{"formula": "CoSi2", "sg": "Fm-3m", "case": "free-standing 0.92 nm thick (111) film, 9 atomic layers, both faces Si-terminated and cut 0.77 Å above the next Co layer", "xc": "r²SCAN", "separation of atomic planes 1 and 2 from the top after relaxation [angstrom]": 0.655, "separation of atomic planes 2 and 3 from the top after relaxation [angstrom]": 0.795, "separation of atomic planes 3 and 4 from the top after relaxation [angstrom]": 1.500}
{"formula": "ruthenium aluminide", "sg": "Pm-3m", "case": "freestanding 1.04-nm-thick (100)-oriented thin film, thickness 7 atomic layers, two Al-terminated surfaces, plus an ordered top-side F adlayer, areal density 5.6 at./nm²", "xc": "r²SCAN", "separation of atomic planes 1 and 2 from the top after relaxation [angstrom]": 1.353, "separation of atomic planes 2 and 3 from the top after relaxation [angstrom]": 1.527, "separation of atomic planes 3 and 4 from the top after relaxation [angstrom]": 1.493}
{"formula": "MoP", "sg": "P-6m2", "case": "free-standing 1.11 nm thick (0001) film, 7 atomic layers, both faces Mo-terminated, with 5.5 H atoms/nm² adsorbed in an ordered layer on the top face", "xc": "r²SCAN", "separation of atomic planes 1 and 2 from the top after relaxation [angstrom]": 1.470, "separation of atomic planes 2 and 3 from the top after relaxation [angstrom]": 1.641, "separation of atomic planes 3 and 4 from the top after relaxation [angstrom]": 1.616}
{"formula": "niobium", "sg": "Im-3m", "case": "freestanding 0.5-nm-thick (100)-oriented thin film, 3 monolayers", "xc": "r²SCAN", "separation of atomic planes 1 and 2 from the top after relaxation [angstrom]": 1.441, "separation of atomic planes 2 and 3 from the top after relaxation [angstrom]": 1.441}
{"formula": "WC", "sg": "P-6m2", "case": "free-standing 0.71 nm thick (0001) film, 5 atomic layers, both faces W-terminated", "xc": "r²SCAN", "separation of atomic planes 1 and 2 from the top after relaxation [angstrom]": 1.355, "separation of atomic planes 2 and 3 from the top after relaxation [angstrom]": 1.440, "separation of atomic planes 3 and 4 from the top after relaxation [angstrom]": 1.440}
{"formula": "molybdenum disilicide", "sg": "I4/mmm", "case": "freestanding 0.78-nm-thick (001)-oriented thin film, 6-atomic-layer slab, Si-terminated on both sides, unrelaxed spacing of 1.29 Å to the subsurface Mo layer, ordered F adlayer of 9.7 atoms/nm² on the top surface", "xc": "r²SCAN", "separation of atomic planes 1 and 2 from the top after relaxation [angstrom]": 1.288, "separation of atomic planes 2 and 3 from the top after relaxation [angstrom]": 1.285, "separation of atomic planes 3 and 4 from the top after relaxation [angstrom]": 1.276}
{"formula": "tungsten disilicide", "sg": "I4/mmm", "case": "freestanding 0.59-nm-thick (101)-oriented thin film, 6 atomic layers, Si termination top and bottom, bulk-truncated d12(Si–W) = 0.99 Å", "xc": "r²SCAN", "separation of atomic planes 1 and 2 from the top after relaxation [angstrom]": 0.900, "separation of atomic planes 2 and 3 from the top after relaxation [angstrom]": 0.928, "separation of atomic planes 3 and 4 from the top after relaxation [angstrom]": 1.006}
{"formula": "Os", "sg": "P63/mmc", "case": "free-standing 1.73 nm thick (0001) film, 8 atomic layers", "xc": "r²SCAN", "separation of atomic planes 1 and 2 from the top after relaxation [angstrom]": 2.081, "separation of atomic planes 2 and 3 from the top after relaxation [angstrom]": 2.163, "separation of atomic planes 3 and 4 from the top after relaxation [angstrom]": 2.173}
{"formula": "NbAs", "sg": "I41md", "case": "free-standing 1.77 nm thick (001) film, 12 atomic layers, unlike faces with the top one Nb-terminated, with 8.3 O atoms/nm² adsorbed in an ordered layer on the top face", "xc": "r²SCAN", "separation of atomic planes 1 and 2 from the top after relaxation [angstrom]": 1.204, "separation of atomic planes 2 and 3 from the top after relaxation [angstrom]": 1.913, "separation of atomic planes 3 and 4 from the top after relaxation [angstrom]": 0.995}
{"formula": "NiSi", "sg": "Pnma", "case": "free-standing 1.34 nm thick (010) film, 8 atomic layers", "xc": "r²SCAN", "separation of atomic planes 1 and 2 from the top after relaxation [angstrom]": 1.569, "separation of atomic planes 2 and 3 from the top after relaxation [angstrom]": 1.671, "separation of atomic planes 3 and 4 from the top after relaxation [angstrom]": 1.658}
{"formula": "titanium disilicide", "sg": "Fddd", "case": "freestanding 1.98-nm-thick (111)-oriented thin film, a < b < c, 32 atomic layers thick, both surfaces Si-terminated, cut 0.28 Å above the next Si plane", "xc": "r²SCAN", "remark": "partly reconstructed from the ideal cut", "separation of atomic planes 1 and 2 from the top after relaxation [angstrom]": 0.340, "separation of atomic planes 2 and 3 from the top after relaxation [angstrom]": 1.024, "separation of atomic planes 3 and 4 from the top after relaxation [angstrom]": 0.146}
{"formula": "copper dialuminide", "sg": "I4/mcm", "case": "freestanding 0.8-nm-thick (100)-oriented thin film, 8-layer slab, Al-terminated on both sides, outermost Al–Al interlayer spacing 1.09 Å before relaxation, ordered F adlayer on the top surface at 3.5 atoms/nm²", "xc": "r²SCAN", "separation of atomic planes 1 and 2 from the top after relaxation [angstrom]": 0.951, "separation of atomic planes 2 and 3 from the top after relaxation [angstrom]": 0.834, "separation of atomic planes 3 and 4 from the top after relaxation [angstrom]": 1.036}
{"formula": "titanium nitride", "sg": "Fm-3m", "case": "freestanding 3.06-nm-thick (111)-oriented thin film, 25-layer slab, Ti-terminated on both sides", "xc": "r²SCAN", "remark": "magnetic here, unlike the bulk, perhaps spuriously", "separation of atomic planes 1 and 2 from the top after relaxation [angstrom]": 1.125, "separation of atomic planes 2 and 3 from the top after relaxation [angstrom]": 1.221, "separation of atomic planes 3 and 4 from the top after relaxation [angstrom]": 1.249}
{"formula": "tantalum phosphide", "sg": "I4_1md", "case": "freestanding 1.74-nm-thick (112)-oriented thin film, 16 atomic planes, top and bottom surfaces differ, upper one terminated by Ta", "xc": "r²SCAN", "remark": "magnetic here, unlike the bulk, perhaps spuriously", "relaxed interlayer spacing d_1,2 (layers numbered from the top, negative as they have exchanged places) [angstrom]": -0.054, "separation of atomic planes 2 and 3 from the top after relaxation [angstrom]": 1.972, "separation of atomic planes 3 and 4 from the top after relaxation [angstrom]": 0.464}
{"formula": "scandium trialuminide", "sg": "Pm-3m", "case": "freestanding 1.18-nm-thick (111)-oriented thin film, slab of 5 atomic layers, ordered Cl adlayer (3.5 atoms/nm²) on the top surface", "xc": "r²SCAN", "separation of atomic planes 1 and 2 from the top after relaxation [angstrom]": 2.382, "separation of atomic planes 2 and 3 from the top after relaxation [angstrom]": 2.377, "separation of atomic planes 3 and 4 from the top after relaxation [angstrom]": 2.387}
{"formula": "silver", "sg": "Fm-3m", "case": "freestanding 1.19-nm-thick (111)-oriented thin film, 5 monolayers", "xc": "r²SCAN", "separation of atomic planes 1 and 2 from the top after relaxation [angstrom]": 2.354, "separation of atomic planes 2 and 3 from the top after relaxation [angstrom]": 2.348, "separation of atomic planes 3 and 4 from the top after relaxation [angstrom]": 2.348}